Relaxed structures from a DFT study of the gas-phase protolysis TaH3Cp2 + PH3 → TaH3(PH2)Cp + CpH

They can include metastable forms and fragments. Learned potentials proposed many of the starting structures.

A free molecule (5 C, 10 H, 1 P and 1 Ta atoms, singlet), relaxed in ωB97X-D3(BJ):
17
pbc="F F F"
Ta 0.328 0.519 0.463
C -0.024 -0.363 -1.745
H -0.176 0.307 -2.588
C 1.218 -0.897 -1.31
H 2.196 -0.674 -1.735
C 0.972 -1.738 -0.195
H 1.73 -2.27 0.38
C -0.423 -1.73 0.067
H -0.935 -2.288 0.849
C -1.039 -0.873 -0.888
H -2.102 -0.639 -0.946
H -0.545 0.008 1.907
H 2.062 0.622 0.925
H 0.003 1.892 -0.593
P -0.822 2.257 1.521
H -1.036 3.578 1.088
H -1.407 2.289 2.799

The products' complex (10 C, 16 H, 1 P and 1 Ta atoms, singlet), relaxed in ωB97X-D3(BJ):
28
pbc="F F F"
Ta -0.907 -0.12 -0.378
C 2.156 -0.341 1.46
H 2.947 -0.978 1.059
C 0.767 -0.777 1.698
H 0.398 -1.802 1.624
C 0.046 0.284 2.167
H -0.987 0.247 2.517
C 0.962 1.464 2.336
H 1.045 1.705 3.414
C 2.275 0.956 1.81
H 3.178 1.564 1.737
C 0.809 -0.447 -2.024
H 1.677 0.207 -2.055
C -0.43 -0.233 -2.69
H -0.683 0.626 -3.309
C -1.289 -1.33 -2.393
H -2.3 -1.47 -2.768
C -0.582 -2.219 -1.539
H -0.966 -3.15 -1.127
C 0.711 -1.675 -1.319
H 1.496 -2.123 -0.712
H 0.188 1.265 -0.191
H -1.684 -1.303 0.732
H -2.623 -0.151 -0.715
P -2.011 1.938 -0.292
H -1.466 3.238 -0.223
H -3.334 2.251 -0.654
H 0.604 2.375 1.832
